Computed values

Q: What does PBEsol give for Sb1 Te1 (space group I4/mmm)?
A: The theoretical density is 6.782 g cm⁻³, the average nearest-neighbor distance is 3.018 angstrom, the a-axis lattice constant is 6.236 angstrom, the lattice parameter c is 6.279 angstrom and the average distance from the Sb site to its first coordination shell is 2.916 angstrom.

Q: What does PBEsol give for Se1 Sn1 Y2 (space group R-3m)?
A: The theoretical density is 5.994 g cm⁻³, the average nearest-neighbor distance is 2.942 angstrom, the a-axis lattice constant is 4.152 angstrom, the lattice parameter c is 20.90 angstrom and the average of the 6 shortest interatomic distances from the Y site is 2.964 angstrom.

Q: What does r2SCAN give for Pt3Sn4 (space group C2/m)?
A: The theoretical density is 12.04 g cm⁻³, the average nearest-neighbor distance is 2.692 angstrom, the a-axis lattice constant is 12.70 angstrom, the b is 4.217 angstrom, the lattice parameter c is 5.652 angstrom and the lattice parameter β (conventional cell) is 105.0 deg.

Task: estimate the r2SCAN result for LuSc2AlO6 (space group R3).
Answer: theoretical density 5.706 g cm⁻³, average nearest-neighbor distance 1.991 angstrom, a-axis lattice constant 5.269 angstrom, lattice parameter c 14.09 angstrom, avg. distance from Sc to its 6 NNs 2.131 angstrom and avg. distance from Al to its 6 NNs 1.956 angstrom